- Pb₂HfTiO₆ (space group #99): PW91 (remark: doubtful: it includes the strain energy of another functional's geometry) heat of formation -2.44 eV/atom